Computed values

Ti$_{2}$MoRh$_{9}$ [P4/mmm, tetragonal], V$_{Rh}^{0}$ defect (site 3 of 4), relative to the pure elements, supercell of 48 atoms; hybrid DFT (HSE06) (remark: doubtful: it includes the strain energy of another functional's geometry); energy of formation: 3.38 eV
HfPtSe$_{2}$Te$_{2}$, V$_{Hf}^{0}$ defect in a sheet, relative to the pure elements, supercell of 36 atoms; hybrid DFT (HSE06) (remark: doubtful: it includes the strain energy of another functional's geometry); energy of formation: 5.99 eV
Pt$_{2}$Pd$_{7}$ [P$\bar{3}$1m, trigonal], V$_{Pd}^{0}$ defect (next to 10 Pd and 2 Pt), 27-atom supercell, Pd-rich conditions; PET-OMat-S (machine-learned potential); energy of formation: 1.08 eV
La2AuZnSi2 [P-6m2], neutral Au vacancy, 24-atom cell, from the pure elements; MACE-MPA-0 (machine-learned potential); energy of formation: 1.95 eV
Sc2Cu2Si3 [P21/m], neutral Cu-on-Sc antisite (12-fold site), 28-atom cell, from the pure elements; hybrid DFT (HSE06) (remark: doubtful: it includes the strain energy of another functional's geometry); energy of formation: 3.05 eV
KLaGeSe4 [P21], neutral La vacancy, 28-atom cell, from the pure elements; mBEEF (remark: doubtful: it includes the strain energy of another functional's geometry); energy of formation: 8.05 eV
CaB2NbO6 [R-3], neutral Nb vacancy, 40-atom cell, from the pure elements; DFT (r2SCAN); energy of formation: 5.36 eV
Pb$_{7}$SeTe$_{6}$ [I4/mmm, tetragonal], V$_{Pb}^{0}$ defect (site 3 of 4), relative to the pure elements, supercell of 28 atoms; vdW-DF2 (remark: doubtful: it includes the strain energy of another functional's geometry); energy of formation: 1.84 eV
B6P2AsSb3 [P3m1], neutral Sb interstitial, 48-atom cell, from the pure elements; PET-OMat-S (machine-learned potential); energy of formation: 6.71 eV
Hg2Zn3Te5 [Cm], neutral Hg-on-Te antisite (site 3 of 5), 30-atom cell, from the pure elements; DFT (r2SCAN) (remark: doubtful); energy of formation: 3.06 eV
LaAl3Si [I4mm], neutral Al-on-Si antisite, 25-atom cell, from the pure elements; DFT (r2SCAN); energy of formation: 0.07 eV
WTiMo2S8 [Pmm2], neutral Mo vacancy (site 1 of 2), 24-atom cell, from the pure elements; rVV10; energy of formation: 5.91 eV